Calculated properties

Calculations on ZnGe (Cmc2<sub>1</sub>) with PET-OMAD-S (machine-learned potential) yield a formation energy from the elements of 0.21 eV/atom.

With DFT (PBEsol), we obtain for CsRb3I8 (Cm) a lattice parameter a of 20.91 Å, a b of 6.823 Å, a c-axis lattice parameter of 9.536 Å, a mass density of 3.853 g/cm^3, a mean nearest-neighbor separation of 3.265 Å and a conventional unit cell angle β of 117.1 degrees.

Calculations on SnGeSi (C2/m) (-2.4% biaxial strain parallel to (100)) with DFT (r2SCAN) yield a longest Sn–neighbour distance in the first coordination sphere of 2.801 Å and an out-of-plane strain normal to (100) of 1.321 %.

Calculations on ScInS2 (R-3m) (-0.5% biaxial strain in the (0001) plane) with hybrid DFT (HSE06) yield an out-of-plane strain normal to (0001) of 0.271 %.

Calculations on RuPtP (F-43m) with DFT (r2SCAN) yield an atomic volume of 14.4 A^3/atom.

Calculations on In<sub>2</sub>CS (I-42d) with hybrid DFT (HSE06) yield a calculated minimum vertical band gap of 1.468 eV.

With DFT (r2SCAN), we obtain for La2PSb (P4/mmm) an atomic volume of 31.7 A^3/atom.

With PET-OMat-S (machine-learned potential), we obtain for C54-TiSi<sub>2</sub> (+0.8% biaxial strain parallel to (100)) a ΔE vs. the undeformed cell of 1.866 meV per atom and a ⟨σ<sub>∥</sub>⟩ (tension positive) of 2.630 GPa.